Within LDA, rock-salt CdS in Fm-3m is found to have an energy relative to the P3m1 structure of 14.88 meV/atom.

Within r²SCAN, rock-salt MgS in Fm-3m is found to have an energy relative to the P3m1 structure of -29.17 meV/atom.

HgPbSe2 in Pnma was studied in SCAN (remark: doubtful: it includes the strain energy of another functional's geometry), where its energy relative to the P3m1 structure equals -6.21 meV/atom.

SiSn in P63mc was studied in SCAN (remark: doubtful: it includes the strain energy of another functional's geometry), where its energy relative to the P3m1 structure equals 18.29 meV/atom.

CuSbF6 in R-3 was studied in MS0 (remark: doubtful: it includes the strain energy of another functional's geometry), where its energy relative to the P3m1 structure equals 1.73 meV/atom.

Within PET-OMat-S (machine-learned potential), 4H-ZnS in P63mc (initially P63mc) is found to have an energy relative to the P3m1 structure of 0.83 meV/atom.

Within LDA, In3Cu in Pm-3m (remark: doubtful: it includes the strain energy of another functional's geometry) is found to have an energy relative to the P3m1 structure of 83.29 meV/atom.

SnC in P63mc was studied in WC, where its energy relative to the P3m1 structure equals -0.83 meV/atom.